First-principles data

PBEsol run on Ni7Cu3 intermetallic (C2/m) finished: net magnetization = 0.31 μ_B/atom; vs experimental value: Cu0.3Ni0.7 (alloy): saturation moment per atom = 0.17 μB (150 K, 23.4 nm thick film, at 4.5 kOe, polarized neutron reflectometry)